Computed values

r2SCAN shifted to the HSE06 gap run on Bi7ScTi6O24 (#1) finished: n(589 nm) at 9° from the b axis = 2.40, refractive index at 589 nm for light polarized nearly perpendicular to the ab plane = 2.43, refractive index at 589 nm in a direction 5° from the a axis = 2.46
DFT (r2SCAN) run on Mg13Ir (#12) finished: energy width ΔE of the hyperbolic window = 0.00 eV, interband ε2 averaged over 800–2500 nm = 65
DFT (r2SCAN) run on K3ZnF6 (#14) finished: per-atom electron population of the occupied K(3p) states = 6.0, EF-referenced center of mass of the occupied K 3p partial DOS = -10.21 eV, per-atom electron population of the occupied Zn(3d) states = 9.7, EF-referenced center of mass of the occupied Zn 3d partial DOS = -4.73 eV, per-atom electron population of the occupied F(2p) states = 5.7, EF-referenced center of mass of the occupied F 2p partial DOS = -1.73 eV
DFT (r2SCAN) run on Mg2NiRh2PdZn2 (#115) finished: bare plasma frequency ωpl = 5.31 eV, square root of the mean-square Fermi velocity = 6.22 ×10⁵ m/s, ρ0 × λ = 12.9 ×10⁻¹⁶ Ω m², minimum unscreened plasma frequency = 5.05 eV, Drude plasma energy (maximum over directions) = 5.43 eV, resistivity × MFP along the best axis = 12.3 ×10⁻¹⁶ Ω m²
r2SCAN+rVV10 run on Ba2RhCuSb2 (P-6m2) finished: ε2^inter(3 eV) = 6.7, ε2^inter(5 eV) = 5.5
DFT (r2SCAN) run on ordered Zr0.5Ti2.5Zn2 (#123) finished: unscreened Drude plasma energy = 2.42 eV, lowest bare plasma energy over all polarisations = 1.00 eV, lowest plasmon energy = 15.52 eV, plasmonic figure of merit −ε′/ε″ at 633 nm = 0.08, solar absorptance αs (opaque) = 43 %, daylight transmittance of a 10 nm film = 22 %
r2SCAN+U run on Cs3MoF6 (#225) finished: depth of the other spin channel's band edge below the valence band maximum = 3.29 eV, E_CBM(opposite spin) − E_CBM = 0.13 eV
DFT (r2SCAN) run on K2Co3S4 (#69) finished: effective mass of electrons = 1.20 m_0
DFT (r2SCAN) run on NbNiPt14 (#123) finished: cell volume per atom = 15.2 Å³/atom
r2SCAN+U run on NiGeO3 (#148) finished: total magnetic moment per atom = 0.00 μ_B/atom
DFT (r2SCAN) run on PaNiRh2 (#123) finished: ε2^inter(3 eV) = 25, ε2^inter(5 eV) = 19
DFT (r2SCAN) run on YHf2NiCu2Al3 (#38) finished: C11 = 169 GPa, C12 = 95.0 GPa, C13 = 111 GPa, C22 = 201 GPa, C23 = 71.4 GPa, C33 = 194 GPa